Computed values

SiO₂(101) surface in the α-cristobalite phase with a silanol number of 4.9 OH/nm² (single silanols), etch step (*O)3Zr(OH) + HF(g) → (*O)3ZrF + H2O(g) (HF replacing OH; Zr in place of the reacting Si atom), cell area 1.63 nm²
functional: r²SCAN+rVV10
remark: the saddle covers only a later part of the step
Δμz per cell (TS − initial surface, z pointing out of the surface): -0.09 e Å

Cl-covered Si(001)-2×1, reaction BH3(g) + Cl* → BH2* + HCl(g) (exchange with a surface group; the two bonds swap partners) at a surface Ge atom next to Si, 2.36 nm² cell
functional: r²SCAN+rVV10
change in the supercell dipole moment along the outward surface normal from the pre-reaction surface to the TS: 0.11 e Å
net Hirshfeld charge on the reacting Ge centre at the saddle point: 0.07 e
net Hirshfeld charge on the reacting Cl centre at the saddle point: -0.21 e
net Hirshfeld charge on the reacting B centre at the saddle point: -0.02 e
net Hirshfeld charge on the reacting H centre at the saddle point: 0.01 e
outward dipole moment change Δμ per cell after the reaction step, relative to the surface before it, excluding any gas-phase product: 0.14 e Å

Si(111), with one H on each top Si atom, etch step (*Si)GeH2Cl + HF(g) → *SiH + GeH2ClF(g) (HF breaking the last Ge-Si back bond), 1.15 nm² cell
functional: r²SCAN+rVV10
Δμz per cell (TS − initial surface, z pointing out of the surface): -0.10 e Å
TS Hirshfeld charge (reacting Si atom): -0.03 e
TS Hirshfeld charge (reacting Ge atom): 0.37 e
TS Hirshfeld charge (reacting F atom): -0.14 e
TS Hirshfeld charge (reacting H atom): 0.06 e
outward surface dipole change per cell from before to after the step, with any gas-phase product removed: 0.18 e Å

Ge(110) with a single hydrogen atom chemisorbed on each first-layer germanium atom, etch step (*Ge)(*GeH)2GeH + HCl(g) → (*Ge)(*GeH)2GeCl + H2(g) (HCl replacing H), cell area 1.36 nm²
functional: r²SCAN+rVV10
Δμz per cell (TS − initial surface, z pointing out of the surface): -0.47 e Å
TS Hirshfeld charge (reacting Ge atom): 0.16 e
TS Hirshfeld charge (reacting Cl atom): -0.27 e
outward surface dipole change per cell from before to after the step, with any gas-phase product removed: -0.17 e Å

pristine β-Si₃N₄(101̄0), etch step HF(g) → F (on 1 Si) + H (on 1 N), with the surface's N-Si parted (HF splitting its H-F bond, starting over Si and N), cell area 1.32 nm²
functional: r²SCAN+rVV10
remark: the product has a lower form
change in surface-normal dipole per cell with products adsorbed vs. the pre-reaction surface (outward positive): 0.07 e Å